First-principles data

| formula | symmetry | functional | result |
|---|---|---|---|
| Ag₃Pd₂Sn | #5 | r2SCAN meta-GGA | density of states within about 0.2 eV of the Fermi level 0.324 states/eV per atom |
| CaLaAg | #107 | SevenNet-l3i5 (machine-learned potential) | elastic constant C44 12.88 GPa; Poisson's ratio (Hill average) 0.302; longitudinal speed of sound in a polycrystal 3.177 km/s; transverse speed of sound in a polycrystal 1.692 km/s; elastic Debye temperature 177.6 K |